DFT results

When the reaction CH2N(CH2)NH2* → CH2NCH2* + NH2* on Ir(111) is calculated with RPBE//rev-vdW-DF2, the activation energy (E<sub>a</sub>) relative to the adsorbed reactant state is 1.13 eV.

We ran a collision-limit estimate on ωB97M-V//PBE0-D3(BJ) on the gas-phase reaction Ru(PhEt)(chd) → Ru(chd) + PhEt (PhEt: ethylbenzene, chd: 1,3-cyclohexadiene) (remark: not checked against measurements; unsure, as CCSD(T) disagrees) and found that its common logarithm of an upper bound on the high-pressure-limit rate constant in s⁻¹ at 200 °C is -13.8, its common logarithm of an upper bound on the high-pressure-limit rate constant in s⁻¹ at 300 °C is -7.9 and its common logarithm of an upper bound on the high-pressure-limit rate constant in s⁻¹ at 400 °C is -3.8.

When an O atom (bonded to 3 In and 1 Zn at 2.01 to 2.44 Å) in amorphous indium gallium zinc oxide with an atomic ratio of In:Ga:Zn = 4:1:1 (melt-quench model no. 4, without defects) is calculated with r2SCAN with semicore states (remark: such values missed their lab check; a learned potential made the glass), the ¹⁷O NMR quadrupolar coupling parameter C_Q is 3.91 MHz.

We ran scalar-relativistic CCSD(T) on an isolated neutral Te–Xe atom pair (state: lowest found, energy reference: free atoms) (remark: not checked against measurements) and found that its interatomic potential energy U(r) at r = 3.75 Å is 0.020 eV.

When TiPt8 (I4/mmm) (r2SCAN structure) is calculated with PBEsol, the (ρ₀λ)_a, constant mean free path is 7.77 ×10⁻¹⁶ Ω m², the resistivity–mean free path product for transport along c, constant-λ approximation is 6.90 ×10⁻¹⁶ Ω m² and the resistivity scaling figure of merit ρλ (constant-λ approximation, from orientation-averaged σ) is 7.46 ×10⁻¹⁶ Ω m².

We ran r2SCAN on an O vacancy (charge +1; the missing O was bonded to 1 In and 2 Ga; nearest metals In at 2.1 Å, Ga at 2.2 Å, Ga at 2.4 Å, Ga at 3.2 Å and In at 3.8 Å) in amorphous indium gallium zinc oxide with an atomic ratio of In:Ga:Zn = 3:2:1 (remark: not checked against measurements; a learned potential made the glass; this form is never the stable one in HSE06) and found that its standard deviation σ of the entire In, Ga and H hyperfine pattern in ESR is 126.4 mT, its rms EPR linewidth ΔB<sub>rms</sub> (whole pattern, In, Ga and H hyperfine structure, top-contributing nucleus left out) is 15.2 mT and its PR_spin (fraction of cell, ≈170 atoms) is 0.023.

When Sn diffusing by the vacancy mechanism in Ta<sub>2</sub>N (No. 162) (on the Ta sublattice, in a pair with one Ta vacancy) is calculated with RPBE on r2SCAN geometries (remark: not checked against measurements; the host rearranges differently round the pair and the lone vacancy), the solute–vacancy binding energy (positive = attractive) is 0.77 eV.

We ran PBEsol ΔSCF on r2SCAN+rVV10 geometries on a surface Ru atom (bonded to 6 Al and 4 Ru, and to 2 C of the adsorbate; 0.2 Å above the adsorbate-free surface's top heavy atom) beside intact adsorbed Mo(CO)6 on bare RuAl(110) surface (coverage 1.00 × 10¹⁴ cm⁻²) (remark: its lab check passed, but had no case like this; its calibration, in a metal, may not carry over; at best metastable, as a reacted form is lower) and found that its E<sub>B</sub>(Ru 3d5/2) (E<sub>F</sub> = 0, calibrated to one experimental line) is 279.17 eV.

When interstitial hafnium within the layer of free-standing single-layer 1T-HfS<sub>2</sub> is calculated with dielectric-dependent range-separated hybrid r2SCAN (remark: the same atoms are lower as another defect; such values missed their lab check), the (+/0) CTL above the VBM is 2.26 eV, the donor ionization energy (+/0) is 0.79 eV and the vacuum-aligned ε(+1/0) is -5.23 eV.

When ideal flat Si-terminated RuSi(100) surface in the CsCl-type phase, free of adsorbates (1×1 lateral periodicity) is calculated with LAK + Boltzmann transport (remark: the same calculation in r2SCAN missed its lab check on pure metals), the surface diffuseness 1 − p (0 = fully specular) is 0.613, the (ρ<sub>film</sub> − ρ<sub>0</sub>)·t/2 for a thick film with two identical surfaces is 19.88 μΩ cm nm, the 1 - p, unrelaxed (0 for a specular surface) is 0.730 and the dρ/d(1/t) per surface in the thick-film limit for specularity parameter p = 0 is 32.43 μΩ cm nm.

We ran TASK on r2SCAN geometries on β-Ga2O3 (C2/m) with Sn on 2.5% of the Ga sites (9.5×10²⁰ cm⁻³) (periodic array of neutral dopants, site beside 6 O, at the undoped r2SCAN lattice, no spin-orbit coupling) (remark: not checked against measurements) and found that its electron–dopant scattering potential (rms matrix element × cell volume) for states 0.67 Å⁻¹ apart and 1.19 eV from the band edge is 110 eV Å³.

When a Cl atom (in C2H6ClSi; bonded to Si; accepting an H bond from O) of the adsorbed product of the step O-H* + SiMe3Cl → O-SiMe2Cl* + CH4 on a-SiO<sub>2</sub> with OH coverage of 4.1 nm⁻² (coverage 0.69 × 10¹⁴ cm⁻²) is calculated with HSE06 ΔSCF on r2SCAN+rVV10 geometries (remark: its lab check passed, but had no case like this; one small patch, and a learned potential made the glass; the surface is metastable, as it has a lower form; the product may have lower forms), the E<sub>B</sub>(Cl 2p3/2) (adsorbate-free surface E<sub>vac</sub> = 0, calibrated to one experimental line) is 205.64 eV.

We ran optB88-vdW//rev-vdW-DF2 on the reaction 2 Co(iPr-amd)2(g) + 9 Al(CH3)3(g) + 3/2 H2(g) → Co2Al9(s) + 10 CH3CHCH2(g) + 8 HCN(g) + 21 CH4(g) (iPr-amd: N,N'-diisopropylacetamidinate) (remark: this method missed its lab check, putting depositions too far uphill) and found that its electronic energy of reaction is 2.75 eV, its free energy of reaction, ΔG<sub>r</sub>, at 200 °C and a partial pressure of 1 bar for each gas is -14.85 eV, its free energy of reaction, ΔG<sub>r</sub>, at 300 °C and a partial pressure of 1 bar for each gas is -18.26 eV and its free energy of reaction, ΔG<sub>r</sub>, at 400 °C and a partial pressure of 1 bar for each gas is -21.60 eV.

When F-43m GaAs with [Te_As] = 1.4×10²¹ cm⁻³ (6.25% of As sites) (periodic dopants in the neutral charge state, lattice vectors of the r2SCAN-relaxed undoped host, spin-orbit effects omitted) is calculated with TASK on r2SCAN geometries (remark: not checked against measurements; the sampled k-points may miss some valleys), the Fermi level position above the CBM is 0.754 eV.

We ran r2SCAN + T-matrix and Boltzmann transport on interstitial Al in beta-Si3N4 (P63/m) (charge +3, no free-carrier scattering, averaged over directions) (remark: this method missed its lab check on dopants that give free carriers; the defect's scattering is probably a little low; this method makes the pure crystal's conductivity far too high; a defect's relative effect may be much too large) and found that its threshold defect concentration (10% decrease in lattice thermal conductivity κ<sub>lat</sub>, 300 K) is 8.7e+18 per cm³ and its threshold defect concentration (50% decrease in lattice thermal conductivity κ<sub>lat</sub>, 300 K) is 1.4e+20 per cm³.

When gaseous BMe2(OAc)⁺ (doublet, cation of: (acetato)dimethylborane) is calculated with ωB97X-D3(BJ), the θ(O–B–O) is 86 degrees.